[r2SCAN meta-GGA] Hf5Se8 [C2/m, No. 12]: density = 8.319 g/cm³, mean distance to the nearest neighbour = 2.658 Å, lattice constant a = 12.54 Å, lattice constant b = 7.492 Å, lattice constant c = 8.971 Å, β of the conventional cell = 133.8 °
[r2SCAN meta-GGA] V4CrTe4 [I4/m, No. 87]: density = 6.874 g/cm³, mean distance to the nearest neighbour = 2.577 Å, lattice constant a = 9.597 Å, lattice constant c = 4.019 Å, mean distance from V to its 9 nearest neighbours = 2.690 Å, mean distance from Cr to its 9 nearest neighbours = 2.650 Å
[HSE06 hybrid DFT] Mg5SeS3Te [Cm, No. 8]: density = 3.564 g/cm³, mean distance to the nearest neighbour = 2.565 Å, lattice constant a = 12.03 Å, lattice constant b = 5.438 Å, lattice constant c = 8.523 Å, β of the conventional cell = 134.8 °
[rVV10] SnGe7Te4 [Cm]: density = 5.211 g/cm³, mean distance to the nearest neighbour = 2.604 Å, lattice constant a = 8.617 Å, lattice constant b = 8.341 Å, lattice constant c = 10.32 Å, β of the conventional cell = 102.2 °
[r2SCAN meta-GGA] Hf2Zr4PtAu3Ni2Al6 [Cm, No. 8]: density = 9.477 g/cm³, mean distance to the nearest neighbour = 2.618 Å, lattice constant a = 13.44 Å, lattice constant b = 7.962 Å, lattice constant c = 6.775 Å, β of the conventional cell = 120.2 °
[r2SCAN meta-GGA] ordered Ta1.5Nb0.5Au [Fmm2, No. 42]: density = 15.64 g/cm³, mean distance to the nearest neighbour = 2.678 Å, lattice constant a = 5.156 Å, lattice constant b = 9.211 Å, lattice constant c = 9.207 Å, mean distance from Nb to its 5 nearest neighbours = 2.786 Å
[DFT (PBEsol)] CuAgCdSnSe4 [C2]: density = 5.824 g/cm³, mean distance to the nearest neighbour = 2.469 Å, mean distance from Cu to its 4 nearest neighbours = 2.382 Å, mean distance from Ag to its 4 nearest neighbours = 2.599 Å
[r2SCAN meta-GGA] Sr2Ca3IrPd [P-1, No. 2]: density = 4.551 g/cm³, mean distance to the nearest neighbour = 2.970 Å, lattice constant a = 6.602 Å, lattice constant b = 8.469 Å, lattice constant c = 8.858 Å, mean distance from Ir to its 9 nearest neighbours = 3.207 Å
[r2SCAN meta-GGA] MoWCo4Ni2 [Cmmm, No. 65]: density = 11.54 g/cm³, mean distance to the nearest neighbour = 2.513 Å, lattice constant a = 5.103 Å, lattice constant b = 6.996 Å, lattice constant c = 5.104 Å, mean distance from W to its 12 nearest neighbours = 2.526 Å
[r2SCAN meta-GGA] Zn4P2SbAs5 [Cm, No. 8]: density = 5.051 g/cm³, mean distance to the nearest neighbour = 2.369 Å, lattice constant a = 6.892 Å, lattice constant b = 11.88 Å, lattice constant c = 6.582 Å, β of the conventional cell = 90.47 °
[r2SCAN+D3(BJ)] TiBr2Cl [Ama2, No. 40]: density = 3.767 g/cm³, mean distance to the nearest neighbour = 2.482 Å, lattice constant a = 5.835 Å, lattice constant b = 6.564 Å, lattice constant c = 11.19 Å, mean distance from Cl to its 2 nearest neighbours = 2.414 Å
[DFT (PBEsol)] Y2Co2IrRh [C2/m] (remark: not the ground state): density = 10.27 g/cm³, mean distance to the nearest neighbour = 2.666 Å, lattice constant a = 8.881 Å, lattice constant b = 4.973 Å, lattice constant c = 5.330 Å, β of the conventional cell = 125.7 °
[r2SCAN meta-GGA] ScMo2Al2In2 [Imm2, No. 44]: density = 6.752 g/cm³, mean distance to the nearest neighbour = 2.733 Å, lattice constant a = 5.449 Å, lattice constant b = 6.879 Å, lattice constant c = 6.829 Å, mean distance from Al to its 9 nearest neighbours = 2.821 Å
[HSE06 hybrid DFT] Ga6Al4As5P3Sb2 [C2]: density = 4.423 g/cm³, mean distance to the nearest neighbour = 2.447 Å, lattice constant a = 5.706 Å, lattice constant b = 28.53 Å, lattice constant c = 5.706 Å, β of the conventional cell = 90.03 °
[HSE06 hybrid DFT] La3Al4GaSnO14 [C2, No. 5]: density = 5.272 g/cm³, mean distance to the nearest neighbour = 1.866 Å, lattice constant a = 14.21 Å, lattice constant b = 8.189 Å, lattice constant c = 5.073 Å, β of the conventional cell = 90.43 °
[r2SCAN meta-GGA] ordered Ta1.75Nb1.25Cr [P-43m, No. 215]: density = 12.35 g/cm³, mean distance to the nearest neighbour = 2.761 Å, lattice constant a = 6.388 Å, mean distance from Nb to its 8 nearest neighbours = 2.766 Å, mean distance from Ta to its 8 nearest neighbours = 2.767 Å
[r2SCAN meta-GGA] SrPb3O4 [Pm-3m, No. 221]: density = 9.136 g/cm³, mean distance to the nearest neighbour = 2.600 Å, lattice constant a = 5.199 Å, mean distance from Sr to its 6 nearest neighbours = 2.600 Å, mean distance from Pb to its 6 nearest neighbours = 2.600 Å
[DFT (PBEsol)] Zr4Ti4Zn4GaSi3 [I222]: density = 6.279 g/cm³, mean distance to the nearest neighbour = 2.791 Å, lattice constant a = 5.768 Å, lattice constant b = 7.716 Å, lattice constant c = 11.55 Å, mean distance from Ga to its 12 nearest neighbours = 2.846 Å
[HSE06+D3] Hf2TiS3Se3 [R3, No. 146]: density = 5.927 g/cm³, mean distance to the nearest neighbour = 2.497 Å, lattice constant a = 6.243 Å, lattice constant c = 18.37 Å, mean distance from Hf to its 6 nearest neighbours = 2.584 Å
[r2SCAN meta-GGA] Ra2IBr7 [P1]: density = 5.070 g/cm³, mean distance to the nearest neighbour = 2.898 Å, lattice constant a = 5.545 Å, lattice constant b = 8.331 Å, lattice constant c = 8.740 Å, mean distance from I to its nearest neighbour = 2.608 Å
[HSE06 hybrid DFT] Al7BSb8 [Imm2, No. 44]: density = 4.160 g/cm³, mean distance to the nearest neighbour = 2.545 Å, lattice constant a = 8.576 Å, lattice constant b = 10.56 Å, lattice constant c = 10.35 Å, mean distance from Al to its 4 nearest neighbours = 2.665 Å
[r2SCAN meta-GGA] Sc4CoRh5Sn4 [Pm, No. 6]: density = 8.153 g/cm³, mean distance to the nearest neighbour = 2.685 Å, lattice constant a = 7.676 Å, lattice constant b = 4.469 Å, lattice constant c = 7.742 Å, β of the conventional cell = 109.6 °
[r2SCAN meta-GGA] Pd12AlCd3 [Im-3m, No. 229]: density = 10.91 g/cm³, mean distance to the nearest neighbour = 2.768 Å, lattice constant a = 7.935 Å, mean distance from Cd to its 12 nearest neighbours = 2.821 Å, mean distance from Al to its 12 nearest neighbours = 2.759 Å
[r2SCAN meta-GGA] CuAg3Ge4P4S4 [R3m, No. 160]: density = 4.638 g/cm³, mean distance to the nearest neighbour = 2.259 Å, lattice constant a = 7.645 Å, lattice constant c = 19.73 Å, mean distance from Cu to its 4 nearest neighbours = 2.321 Å, mean distance from Ag to its 4 nearest neighbours = 2.468 Å
[r2SCAN meta-GGA] Pt4NiAlCo4 [Cmmm, No. 65]: density = 13.97 g/cm³, mean distance to the nearest neighbour = 2.603 Å, lattice constant a = 3.690 Å, lattice constant b = 19.19 Å, lattice constant c = 3.697 Å, mean distance from Al to its 14 nearest neighbours = 2.777 Å
[r2SCAN meta-GGA] Sr2TiSnO6 [Fm-3m]: density = 5.718 g/cm³, mean distance to the nearest neighbour = 2.135 Å, lattice constant a = 7.982 Å, mean distance from Sr to its 12 nearest neighbours = 2.822 Å
[r2SCAN meta-GGA] InAlGa2P3Sb [Pm, No. 6]: density = 4.350 g/cm³, mean distance to the nearest neighbour = 2.425 Å, lattice constant a = 7.029 Å, lattice constant b = 4.060 Å, lattice constant c = 7.042 Å, β of the conventional cell = 109.6 °
[DFT (PBEsol)] Ti9InGa2N3 [P-3m1, No. 164]: density = 5.861 g/cm³, mean distance to the nearest neighbour = 2.212 Å, lattice constant a = 5.802 Å, lattice constant c = 7.065 Å, mean distance from In to its 12 nearest neighbours = 2.916 Å, mean distance from Ga to its 12 nearest neighbours = 2.886 Å
[HSE06 hybrid DFT] Sr5CaSeTe5 [Cm, No. 8]: density = 4.646 g/cm³, mean distance to the nearest neighbour = 3.211 Å, lattice constant a = 8.065 Å, lattice constant b = 13.95 Å, lattice constant c = 8.061 Å, β of the conventional cell = 109.6 °
[r2SCAN meta-GGA] In3AlP2Sb2 [Cmm2]: density = 4.897 g/cm³, mean distance to the nearest neighbour = 2.554 Å, lattice constant a = 8.608 Å, lattice constant b = 8.687 Å, lattice constant c = 6.138 Å, mean distance from Sb to its 4 nearest neighbours = 2.747 Å
[r2SCAN meta-GGA] Nb5VCoRh [Pmm2, No. 25]: density = 8.771 g/cm³, mean distance to the nearest neighbour = 2.571 Å, lattice constant a = 5.050 Å, lattice constant b = 5.065 Å, lattice constant c = 5.013 Å, mean distance from Nb to its 14 nearest neighbours = 2.931 Å
[r2SCAN meta-GGA] AgPb4 [Ccce]: density = 10.64 g/cm³, mean distance to the nearest neighbour = 2.977 Å, lattice constant a = 6.876 Å, lattice constant b = 12.04 Å, lattice constant c = 7.062 Å, mean distance from Ag to its 8 nearest neighbours = 3.009 Å